Calculated properties

According to DFT-r2SCAN, an O atom (bonded to 3 In and 1 Zn; 2.76 Å from the defect) at an O vacancy holding two H (charge 0; as two H on metals; the missing O was bonded to 3 In and 1 Zn; nearest metals In at 2.1 Å, In at 2.3 Å, Zn at 2.3 Å, In at 2.4 Å and Zn at 2.9 Å) in amorphous InGaZnO4 (remark: not checked against measurements; a learned potential made the glass; includes a lasting rearrangement of the glass; with the core hole its sign may differ) has an initial-state O 1s core-level shift (CLS) from the mean O binding energy in the defect-free film of 0.19 eV and an initial-state O 1s core-level binding energy shift relative to the same atom in the defect-free structure of 0.32 eV.